Computed values

Crystal; Symmetry; Theory; Result
GdCuO2; R-3m; r²SCAN; "average Gd vibrational frequency ωav 129 cm^-1; average Cu vibrational frequency ωav 160 cm^-1; average O vibrational frequency ωav 423 cm^-1"
BiCrTiO6; P42nm; r2SCAN+U; "average Bi vibrational frequency ωav 153 cm^-1; average Cr vibrational frequency ωav 305 cm^-1; average Ti vibrational frequency ωav 281 cm^-1; average O vibrational frequency ωav 436 cm^-1"
Sc₄SiSe₃; I4/mmm, tetragonal; r²SCAN; "average Sc vibrational frequency ωav 185 cm^-1; average Si vibrational frequency ωav 298 cm^-1; average Se vibrational frequency ωav 155 cm^-1"
BeZnSe₂; P3m1, trigonal; r²SCAN; "average Zn vibrational frequency ωav 160 cm^-1; average Be vibrational frequency ωav 419 cm^-1; average Se vibrational frequency ωav 165 cm^-1"
Au₂NiGeO₄; P2/m, monoclinic; r2SCAN+U; "mean phonon frequency 332 cm^-1; Debye temperature θD from the average phonon frequency 637 K; largest gap in the vibrational density of states (VDOS) 0 cm^-1; ZPE 61.7 meV per atom; constant-volume specific heat (Cv, 298 K) 0.265 J g⁻¹ K⁻¹"
Ir₂LaAs₂; P4/nmm, tetragonal; r²SCAN; "average La vibrational frequency ωav 112 cm^-1; average Ir vibrational frequency ωav 111 cm^-1; average As vibrational frequency ωav 195 cm^-1"
NiCu₂F₅; Cmcm, orthorhombic; r2SCAN+U; "mean phonon frequency 234 cm^-1; Debye temperature θD from the average phonon frequency 448 K; largest gap in the vibrational density of states (VDOS) 10 cm^-1; ZPE 43.5 meV per atom; constant-volume specific heat (Cv, 298 K) 0.627 J g⁻¹ K⁻¹"
gamma-MnO(OH); P21/c; r2SCAN+U; "average Mn vibrational frequency ωav 271 cm^-1; average O vibrational frequency ωav 451 cm^-1; average H vibrational frequency ωav 1614 cm^-1"